First-principles data

formula  case  theory  remark  result
amorphous In-Zn oxide (In:Zn = 1:2)  In atom (bonded to 6 O; 3.63 Å from the defect) at an O vacancy holding two H (charge +2; as one H on metal and a hydroxyl; the missing O was bonded to 2 In and 2 Zn; nearest metals Zn at 1.9 Å, In at 2.0 Å, In at 2.3 Å, Zn at 3.0 Å and Zn at 3.5 Å)  DFT-r2SCAN  not checked against measurements; a learned potential made the glass; without the cell's charged background, about 0.2 eV higher per unit of positive charge; with the core hole its sign may differ  initial-state In 1s core-level binding energy shift relative to the In average in the defect-free film -0.30 eV; change in the atom's initial-state In 1s binding energy on introducing the defect 0.03 eV
TiN(111) with θ(O) = 1 at the next N sites and θ(H) = 1/3 on top of the O  reaction O-H* + HfCp2Cl2 → O-Hf(C5H5)2Cl* + HCl (HfCp2Cl2 = dichlorobis(cyclopentadienyl)hafnium), 0.93 nm² slab cell, gas phase at 10 Pa  transition-state theory on optB88-vdW//r2SCAN+rVV10  r2SCAN+rVV10 missed its lab check on sticking probabilities; a lower path may exist  log₁₀ of the net reaction rate per surface site (s⁻¹) at 150 °C, side reactions ignored -6.1; log₁₀ of the net reaction rate per surface site (s⁻¹) at 250 °C, side reactions ignored -5.5; log₁₀ of the net reaction rate per surface site (s⁻¹) at 350 °C, side reactions ignored -5.0; log₁₀ of the net reaction rate per surface site (s⁻¹) at 450 °C, side reactions ignored -4.7